DFT results

Formula & Case & Functional & Remark & E$_m$ of the Ar–vacancy complex on Rh sites, ∥ [$\bar{1}$01] [eV] & E$_m$ of the Ar–vacancy complex on Rh sites, ∥ [1$\bar{2}$1] [eV] \\
\hline
Ar diffusion along the coincidence interface of Rh(111) with Al-terminated α-Al2O3(0001) & matched at 3:1 surface cells, rotated by 30°, Al2O3 strained by -2.2% and -2.2% & r²SCAN & this method missed its lab check; an idealized interface; the cell's two interfaces act on each other across the thin layer & 2.37 & 2.37 \\